DFT results

compound; symmetry; case; method; remark; result
Sn3Ge3N8; P-6, No. 174; -; DFT-PBEsol; doubtful; hole conductivity effective mass (directional harmonic mean) 1.748 m_0
ZnMgO2; R-3m, No. 166; +0.75% biaxial strain in the (0001) plane; DFT-PBE; without LO-TO splitting; maximum zone-center phonon frequency (no LO-TO splitting) 514 1/cm